First-principles data

When ZnSn3O4 (space group P4mm, #99) is calculated with r2SCAN+D3(BJ), the effective mass of electrons is 0.50 m_e.

We ran PBE+D3 on ordered InSe0.5S0.5 (space group P-6m2, #187) (biaxially strained by +0.8% in the (0001) plane) (remark: doubtful: the gap is so narrow that the bands may be inverted) and found that its effective mass of electrons is 0.07 m_e.

When β-InSe (space group P63/mmc) (-1.5% biaxial strain in the (0001) plane) is calculated with PBE+D3(BJ), the effective mass of electrons is 0.09 m_e. In experiments on unstrained InSe (phase not stated), the electron mass is 0.143 m_e.

We ran BLYP on Pb6CdSe7 (space group R-3m, #166) (remark: doubtful) and found that its effective mass of electrons is 0.14 m_e.

When ordered W0.25Mo0.75S2 (space group Cmcm, #63) is calculated with GFN1-xTB (tight binding) (remark: doubtful: it relaxed to a cell whose proportions differ from the given one's by over 8%), the effective mass of electrons is 0.79 m_e.

We ran r²SCAN on BaHgGeSe4 (space group Ama2, #40) ([001]–[010] shear strain: +3.6%) and found that its effective mass of electrons is 0.47 m_e.

We ran GGA-PBEsol on SnSi5C6 (space group Cm, #8) and found that its effective mass of electrons is 0.30 m_e.

When Na2Li2SeTe (space group P4mm) is calculated with LDA, the effective mass of electrons is 0.26 m_e.

We ran LDA on ordered AlP0.25As0.75 (space group P3m1, #156) and found that its effective mass of electrons is 0.33 m_e.

We ran SCAN on GaBP2 (space group P3m1) and found that its effective mass of electrons is 0.31 m_e.

When cubic perovskite rubidium trifluorozincate (space group Pm-3m, #221) (biaxially strained by +1% in the (111) plane) is calculated with WC+SOC, the effective mass of electrons is 0.41 m_e.

We ran revPBE on Al2GeSiO7 (space group Cm, #8) and found that its effective mass of electrons is 0.46 m_e.

When ZrTiN2O (space group Cc, #9) (biaxially strained by -1% in the (001) plane) is calculated with r²SCAN, the effective mass of electrons is 1.27 m_e.

We ran PBEsol+D3 on MgZnSiO4 (space group I2_12_12_1, #24) ([010]–[100] shear strain: +1.5%) and found that its effective mass of electrons is 0.37 m_e.

When ordered Sc0.75In0.25N (space group Pm-3m, #221) ((001)-plane biaxial strain: -2.4%, cell clamped out of plane) is calculated with GGA-PBE, the effective mass of electrons is 0.29 m_e.

When ordered Sn0.75Ge0.25O2 (space group C2/m, #12) is calculated with GGA-PBE, the effective mass of electrons is 0.19 m_e.